LiF(100), ligand transfer F* + Hacac → acac* + HF, which hands acac to a top Li atom (originally bonded to 5 F), cell area 1.18 nm² by r2SCAN+rVV10 (remark: the saddle may be that of another motion) -> Bader charge of the reacting Li atom at the transition state 0.92 e, Bader charge of the reacting F atom at the transition state -0.80 e, Bader charge of the reacting H atom at the transition state 0.75 e